scalar-relativistic CCSD(T) predicts that the isolated neutral Ni–Ta diatomic system (lowest electronic state found, head-on collision, vs. center-of-mass energy) (remark: not checked against measurements; lacks spin-orbit coupling, which matters here; less sure, as one determinant describes the pair poorly) has a minimum approach distance at an energy of 30 eV of 1.275 Å and a minimum approach distance at an energy of 100 eV of 1.052 Å.
scalar-relativistic ωB97M-V predicts that the isolated neutral Xe–Re diatomic system (lowest electronic state found, head-on collision, vs. center-of-mass energy) (remark: not checked against measurements; lacks spin-orbit coupling, which matters here) has a minimum approach distance at an energy of 1 eV of 2.665 Å, a minimum approach distance at an energy of 3 eV of 2.264 Å, a minimum approach distance at an energy of 10 eV of 1.897 Å, a minimum approach distance at an energy of 30 eV of 1.600 Å and a minimum approach distance at an energy of 100 eV of 1.291 Å.
scalar-relativistic LDA gives the isolated neutral Si–Cd diatomic system (lowest electronic state found, head-on collision, vs. center-of-mass energy) (remark: not checked against measurements) a minimum approach distance at an energy of 1 eV of 1.891 Å, a minimum approach distance at an energy of 3 eV of 1.761 Å, a minimum approach distance at an energy of 10 eV of 1.534 Å, a minimum approach distance at an energy of 30 eV of 1.281 Å, a minimum approach distance at an energy of 100 eV of 1.010 Å and a minimum approach distance at an energy of 300 eV of 0.783 Å.
scalar-relativistic ωB97M-V gives an isolated pair of neutral Ga and In atoms (lowest electronic state found, head-on collision, by centre-of-mass energy) (remark: not checked against measurements) a minimum approach distance at an energy of 1 eV of 2.028 Å, a minimum approach distance at an energy of 3 eV of 1.877 Å, a minimum approach distance at an energy of 10 eV of 1.638 Å, a minimum approach distance at an energy of 30 eV of 1.386 Å, a minimum approach distance at an energy of 100 eV of 1.117 Å and a minimum approach distance at an energy of 300 eV of 0.883 Å.
scalar-relativistic Hartree-Fock gives the isolated neutral Cl–Mo diatomic system (lowest electronic state found, head-on collision, vs. center-of-mass energy) (remark: not checked against measurements) a minimum approach distance at an energy of 1 eV of 1.849 Å, a minimum approach distance at an energy of 3 eV of 1.762 Å, a minimum approach distance at an energy of 10 eV of 1.578 Å, a minimum approach distance at an energy of 30 eV of 1.334 Å, a minimum approach distance at an energy of 100 eV of 1.046 Å and a minimum approach distance at an energy of 300 eV of 0.799 Å.
scalar-relativistic r²SCAN gives the isolated neutral F–La diatomic system (lowest electronic state found, head-on collision, vs. center-of-mass energy) (remark: not checked against measurements; r2SCAN's free La atom has a configuration that isn't the lowest in CCSD(T)) a minimum approach distance at an energy of 1 eV of 1.455 Å, a minimum approach distance at an energy of 3 eV of 1.410 Å, a minimum approach distance at an energy of 10 eV of 1.300 Å, a minimum approach distance at an energy of 30 eV of 1.138 Å, a minimum approach distance at an energy of 100 eV of 0.927 Å and a minimum approach distance at an energy of 300 eV of 0.721 Å.
scalar-relativistic Hartree-Fock gives the isolated neutral Rb–Pb diatomic system (lowest electronic state found, head-on collision, vs. center-of-mass energy) (remark: not checked against measurements) a minimum approach distance at an energy of 300 eV of 0.987 Å, a minimum approach distance at an energy of 1000 eV of 0.730 Å and a minimum approach distance at an energy of 3000 eV of 0.528 Å.
scalar-relativistic PBE0 gives the isolated neutral C–Re diatomic system (lowest electronic state found, head-on collision, vs. center-of-mass energy) (remark: not checked against measurements; lacks spin-orbit coupling, which matters here) a minimum approach distance at an energy of 1 eV of 1.305 Å, a minimum approach distance at an energy of 3 eV of 1.269 Å, a minimum approach distance at an energy of 10 eV of 1.179 Å, a minimum approach distance at an energy of 30 eV of 1.038 Å and a minimum approach distance at an energy of 100 eV of 0.838 Å.
scalar-relativistic ωB97M-V predicts that an isolated pair of neutral Al and Cu atoms (lowest electronic state found, head-on collision, by centre-of-mass energy) (remark: not checked against measurements) has a minimum approach distance at an energy of 1000 eV of 0.4517 Å and a minimum approach distance at an energy of 3000 eV of 0.2995 Å.
scalar-relativistic LDA predicts that the isolated neutral Na–Sn diatomic system (lowest electronic state found, head-on collision, vs. center-of-mass energy) (remark: not checked against measurements) has a minimum approach distance at an energy of 1 eV of 2.006 Å, a minimum approach distance at an energy of 3 eV of 1.831 Å, a minimum approach distance at an energy of 10 eV of 1.542 Å, a minimum approach distance at an energy of 30 eV of 1.262 Å, a minimum approach distance at an energy of 100 eV of 0.989 Å and a minimum approach distance at an energy of 300 eV of 0.745 Å.
scalar-relativistic ωB97M-V predicts that the isolated neutral Co–Ni diatomic system (lowest electronic state found, head-on collision, vs. center-of-mass energy) (remark: not checked against measurements) has a minimum approach distance at an energy of 1 eV of 1.715 Å, a minimum approach distance at an energy of 3 eV of 1.588 Å, a minimum approach distance at an energy of 10 eV of 1.379 Å, a minimum approach distance at an energy of 30 eV of 1.167 Å, a minimum approach distance at an energy of 100 eV of 0.935 Å and a minimum approach distance at an energy of 300 eV of 0.722 Å.
scalar-relativistic Hartree-Fock predicts that the isolated neutral Li–Tl diatomic system (lowest electronic state found, head-on collision, vs. center-of-mass energy) (remark: not checked against measurements) has a minimum approach distance at an energy of 300 eV of 0.561 Å, a minimum approach distance at an energy of 1000 eV of 0.3644 Å and a minimum approach distance at an energy of 3000 eV of 0.2269 Å.
scalar-relativistic ωB97M-V gives an isolated pair of neutral Y and Pd atoms (lowest electronic state found, head-on collision, by centre-of-mass energy) (remark: not checked against measurements) a minimum approach distance at an energy of 1 eV of 1.826 Å, a minimum approach distance at an energy of 3 eV of 1.740 Å, a minimum approach distance at an energy of 10 eV of 1.580 Å, a minimum approach distance at an energy of 30 eV of 1.381 Å, a minimum approach distance at an energy of 100 eV of 1.133 Å and a minimum approach distance at an energy of 300 eV of 0.911 Å.
scalar-relativistic PBE0 gives the isolated neutral I–W diatomic system (lowest electronic state found, head-on collision, vs. center-of-mass energy) (remark: not checked against measurements; lacks spin-orbit coupling, which matters here) a minimum approach distance at an energy of 1 eV of 2.044 Å, a minimum approach distance at an energy of 3 eV of 1.962 Å, a minimum approach distance at an energy of 10 eV of 1.792 Å, a minimum approach distance at an energy of 30 eV of 1.565 Å and a minimum approach distance at an energy of 100 eV of 1.273 Å.
scalar-relativistic r²SCAN predicts that the isolated neutral Ar–Cu diatomic system (lowest electronic state found, head-on collision, vs. center-of-mass energy) (remark: not checked against measurements) has a minimum approach distance at an energy of 1000 eV of 0.501 Å and a minimum approach distance at an energy of 3000 eV of 0.3332 Å.
scalar-relativistic PBE0 gives an isolated pair of neutral Mg and Cs atoms (lowest electronic state found, head-on collision, by centre-of-mass energy) (remark: not checked against measurements) a minimum approach distance at an energy of 1000 eV of 0.540 Å and a minimum approach distance at an energy of 3000 eV of 0.3614 Å.
scalar-relativistic r²SCAN gives the isolated neutral K–Rb diatomic system (lowest electronic state found, head-on collision, vs. center-of-mass energy) (remark: not checked against measurements) a minimum approach distance at an energy of 1 eV of 2.588 Å, a minimum approach distance at an energy of 3 eV of 2.207 Å, a minimum approach distance at an energy of 10 eV of 1.816 Å, a minimum approach distance at an energy of 30 eV of 1.467 Å, a minimum approach distance at an energy of 100 eV of 1.098 Å and a minimum approach distance at an energy of 300 eV of 0.811 Å.
scalar-relativistic Hartree-Fock predicts that the isolated neutral S–Rh diatomic system (lowest electronic state found, head-on collision, vs. center-of-mass energy) (remark: not checked against measurements) has a minimum approach distance at an energy of 1000 eV of 0.548 Å and a minimum approach distance at an energy of 3000 eV of 0.3749 Å.
scalar-relativistic r²SCAN gives the isolated neutral Ni–Mo diatomic system (lowest electronic state found, head-on collision, vs. center-of-mass energy) (remark: not checked against measurements) a minimum approach distance at an energy of 1000 eV of 0.602 Å and a minimum approach distance at an energy of 3000 eV of 0.4241 Å.
scalar-relativistic r²SCAN gives an isolated neutral Re–Re atom pair (lowest electronic state found, head-on collision, vs. center-of-mass energy) (remark: not checked against measurements; lacks spin-orbit coupling, which matters here) a minimum approach distance at an energy of 1 eV of 1.719 Å, a minimum approach distance at an energy of 3 eV of 1.671 Å, a minimum approach distance at an energy of 10 eV of 1.563 Å, a minimum approach distance at an energy of 30 eV of 1.409 Å and a minimum approach distance at an energy of 100 eV of 1.196 Å.
scalar-relativistic r²SCAN gives the isolated neutral F–Nb diatomic system (lowest electronic state found, head-on collision, vs. center-of-mass energy) (remark: not checked against measurements) a minimum approach distance at an energy of 1000 eV of 0.452 Å and a minimum approach distance at an energy of 3000 eV of 0.2956 Å.
scalar-relativistic LDA gives the isolated neutral Se–Pb diatomic system (lowest electronic state found, head-on collision, vs. center-of-mass energy) (remark: not checked against measurements) a minimum approach distance at an energy of 300 eV of 0.950 Å, a minimum approach distance at an energy of 1000 eV of 0.706 Å and a minimum approach distance at an energy of 3000 eV of 0.515 Å.
scalar-relativistic PBE0 predicts that an isolated pair of neutral Sn atoms (lowest electronic state found, head-on collision, by centre-of-mass energy) (remark: not checked against measurements) has a minimum approach distance at an energy of 1 eV of 2.067 Å, a minimum approach distance at an energy of 3 eV of 1.958 Å, a minimum approach distance at an energy of 10 eV of 1.748 Å, a minimum approach distance at an energy of 30 eV of 1.509 Å, a minimum approach distance at an energy of 100 eV of 1.233 Å and a minimum approach distance at an energy of 300 eV of 0.991 Å.
scalar-relativistic LDA gives the isolated neutral P–Te diatomic system (lowest electronic state found, head-on collision, vs. center-of-mass energy) (remark: not checked against measurements) a minimum approach distance at an energy of 1 eV of 1.745 Å, a minimum approach distance at an energy of 3 eV of 1.689 Å, a minimum approach distance at an energy of 10 eV of 1.557 Å, a minimum approach distance at an energy of 30 eV of 1.357 Å, a minimum approach distance at an energy of 100 eV of 1.067 Å and a minimum approach distance at an energy of 300 eV of 0.809 Å.